Calculated properties

formula; case; functional; remark; aluminum-carbon distance in the activated complex (bond being broken) [Å]; magnitude of the TS imaginary frequency with the slab atoms held fixed [cm⁻¹]; total net Bader charge of the adsorbed species in the TS geometry [e]; ZPE correction to the forward barrier [eV]
the reaction Al(C2H5)3Cl* → Al(C2H5)2Cl* + C2H5* on Al/Co-terminated CoAl(110); -; rev-vdW-DF2; "close to its periodic image, so may depend on the cell's size; the barrier may be too low, as DFT didn't follow the whole path"; 2.99; 121; -0.62; -0.03
reaction Al(C2H5)2(acac)* → Al(C2H5)(acac)* + C2H5* on Al/Ir-terminated IrAl(110); acac: acetylacetonate; rev-vdW-DF2; -; 2.95; 103; -0.77; -0.08